Simulation summary

crystal & symmetry & case & functional & energy cost of swapping two nearby atoms [eV] \\
\hline
orthorhombic Ba2 N3 V1 & Cmce & interchange of one Ba atom and one V atom, charge: 0 & DFT (r2SCAN) & 5.99 \\
Bi2In4S9 & P21/m & Bi and In on each other's sites, charge: 0 & r2SCAN+rVV10 & 1.11 \\